Crystal  Symmetry  Case  Theory  Result
In2MgN4Sn  I-42m  -  AMSET (on HSE06's bands)  photodiode electron mobility μn 1864.0 cm²/(V s); photodiode hole mobility μh 73.8 cm²/(V s)
PoSeY  Cmcm  -  r2SCAN+rVV10  crystallographic density Dx 6.49 g/cm3; formation energy ΔEcp relative to the most competing phases 82 meV atom⁻¹; atomisation energy per atom 4.68 eV atom⁻¹; density of states at the Fermi level 0.18 per eV per atom
BeTe4Zn3  P-43m  -  r2SCAN meta-GGA  largest eigenvalue of κ_lat (r2SCAN, phonon BTE, T = 300 K) 15.35 W m-1 K-1; fraction of bulk lattice thermal conductivity retained at a grain size of 50 nm at 300 K (r2SCAN) 29.3 %
Ag2In2SeS3  C2  temperature: 300, mass of: Ag, mass: 63.5  Boltzmann equation in r2SCAN, with Ag's mass set to 63.5  average lattice thermal conductivity at 300 K (BTE, r2SCAN) with the atomic mass of one element changed 1.09 W m-1 K-1; r2SCAN Boltzmann-transport lattice thermal conductivity κl along the best-conducting direction at 300 K after mass substitution on one element 1.34 W m-1 K-1; κ_lat along the lowest-conductivity axis (T = 300 K, BTE, r²SCAN, mass of one atomic species changed) 0.90 W m-1 K-1; r2SCAN-BTE phonon thermal conductivity anisotropy factor (highest/lowest direction) at 300 K after changing the atomic mass of one element 1.49; direction-averaged κL at 300 K without isotope scattering (r2SCAN phonon BTE, modified atomic mass for one element) 1.10 W m-1 K-1; average frequency-normalised phonon broadening at 300 K from Boltzmann transport in r2SCAN with a modified mass for one element 5.01 %